Within PBE0, FeNaKF<sub>4</sub> in #107 (at 12 GPa) is found to have a net magnetic moment μ of 0.00 μB per atom.